compound, space group, method, K0 [GPa]
tetragonal Sn5Ir4Hf4MgLi6, No. 82, r2SCAN, 116